Calculated properties

At the r2SCAN+rVV10 level, AlMe3 adsorbed on chlorinated α-Al2O3(0001), with 5.1 terminal Cl and 5.1 bridging OH per nm² (coverage 0.73 per nm², intact) (remark: at best metastable, as a reacted form is lower in r2SCAN+rVV10) shows a deformation energy of the substrate of 0.37 eV, a distortion energy of the adsorbate, E_dist,ads of 0.15 eV, an interaction energy of the deformed adsorbate and surface of -1.06 eV and a nonlocal correlation contribution to the adsorption energy (dispersion) of -0.37 eV.
At the ωB97X-D3(BJ) level, gaseous SiH2(iPr)⁺ (singlet, cation of: dihydrido(isopropyl)silicon) shows a Si partial atomic charge (Hirshfeld) of 0.61 e, a charge from Hirshfeld population analysis on each terminal H bound to the central Si of 0.00 e and an isopropyl Hirshfeld charge of 0.39 e.
At the B2GP-PLYP-D3(BJ)//ωB97X-D3(BJ) level, dissociative electron attachment to gas-phase V(CF₃)Cl₃ yielding Cl⁻ and V(CF₃)Cl₂ (remark: not checked against measurements) shows a thermodynamic threshold energy at 0 K of 0.05 eV.
According to r2SCAN+rVV10, a free-standing (001) slab of polar orthorhombic (Pca21) HfO₂ with 12 cation layers (polar along c, F⁻ addition (positive face) paired with O-to-F exchange (negative face), 1 of each per cell, in-plane area 26 Å²) (remark: not checked against measurements) has a surface energy (mean of both faces, relative to the crystal and free HF and H2O at 0 K) of 1.4 J/m², an energy measured from bulk monoclinic (P21/c) and reservoirs of free HF and H₂O at 0 K of 233.3 meV per cation, a bulk energy difference ΔE, parent phase minus monoclinic (P21/c) phase of 44.8 meV per cation and an electron potential energy in vacuum outside the positive polar surface minus that outside the negative one of -0.41 eV.
At the ωB97X-D3(BJ) level, the gas-phase reaction Ru(EtCp)(dmpd) + Si(NH2)4 → Ru(NHSi(NH2)3)(EtCp) + Hdmpd (second reactant: a molecular model of an amino group; surface modeled: silicon nitride; Hdmpd: 2,4-dimethyl-1,3-pentadiene, dmpd: 2,4-dimethylpentadienyl) (remark: the new group bends back onto the metal, which a surface may not allow) shows a length of the new ruthenium–nitrogen bond in the first reaction product of 1.97 Å, a Ru–N Mayer bond order in the first product (new bond) of 0.65 and a Hirshfeld stockholder charge on the first product's ruthenium atom of 0.30 e.
At the r2SCAN+rVV10 level, atomic S adsorbed on TiN(111), with a full layer of NH in the places of the next N (surface coverage 1.08 /nm²) (remark: an idealized termination; a bond of the surface opens) shows a net QTAIM charge of the adsorbate of -0.97 e, an adsorbate-induced work-function shift, Δφ of 2.00 eV and an adsorbate spin magnetic moment from Hirshfeld partitioning (absolute value) of 0.00 Bohr magnetons.
According to DFT-r2SCAN, the intrinsic I2 fault on the (0001) plane in hexagonal titanium (Ti) (space group P6₃/mmc, no. 194) (short repeat cell) (remark: rough) has a normal displacement across the fault (positive for expansion) of 0.09 Å.
According to PBE0-D3(BJ), the gas-phase reaction La(OMe)3 → LaH(OMe)2 + HCHO (remark: not checked against measurements; the saddle lies below the separated products; a lower saddle may have been missed) has an enthalpy of activation at 298 K (one step) of 206.4 kJ mol⁻¹ and a one-step entropy change on activation at 298 K and 1 bar of 0 J/(mol K).